Computed values

formula; space group; functional; remark; m_e* [m_e]
chalcopyrite ZnGeN2; -; GLLB-SC; -; 0.19
Li2ScRhO4; P2/m; TASK; doubtful; 1.61
AgYSrSe3; C2/m, #12; mBEEF; -; 0.45
Cd4MgS2Se3; R3m, #160; HSE06; -; 0.15
GaZnPO; Pca21, #29; r2SCAN; -; 0.18
BaSnWO6; P312; MS1; -; 0.71
PbB2ZrSO5; P1; PBEsol; doubtful; 1.45
Bi2AsP5S12; Pm, #6; LDA; -; 0.39
Pb3S2Se; P4/mmm, #123; r2SCAN; -; 0.18
In2ZnGeO6; R-3, #148; SCAN+rVV10; -; 0.21
Sb2ZrO5; Cmc21; r²SCAN+D3(BJ); -; 0.70
Hg2LiNaI6; Cm, #8; r2SCAN; -; 0.34
Ga3AlTeSe2S; Pm, #6; r²SCAN+D3(BJ); -; 0.29
SnBaTe2; R-3m, #166; rSCAN; -; 0.23
AgKCsSb; P21/m, #11; PBEsol; -; 0.36
MgHfF6; Fm-3m; GLLB-SC; doubtful; 2.16
Zn4SSeTe2; P-42m, #111; r2SCAN; -; 0.14
Al2GaScN4; R3m, #160; AM05; -; 1.91
SnIn4O8; C2/m, #12; vdW-DF-C09; -; 0.20
Ca2Cs2AsSb; P4mm, #99; r2SCAN; -; 0.34
YNaAs2O7; C2, #5; WC; -; 0.52
Cd3ZnMg2Se3Te3; Cm, #8; r2SCAN; -; 0.15
NbTaCa4N6; C2, #5; PBEsol; -; 0.32
Al2MgSeS3; Cm, #8; r2SCAN; -; 0.40
GaYSe2; R-3m, #166; WC; -; 0.55
Ga2Au2S3Se; C2, #5; HISS; -; 0.19
Y2SSe2; Immm; LDA; -; 0.37
Al2CdO4; Pnma, #62; r2SCAN; -; 0.34
Zr3PtS4Se2Te2; P1; rVV10; doubtful: the gap is so narrow that the bands may be inverted; 0.49
Ti2LaKO6; C2/m, #12; PBEsol+U; -; 0.98
In4ZnP4S; R3m, #160; HSE06; -; 0.11
SnMgAg2Cl6; R3, #146; HSE06; -; 0.80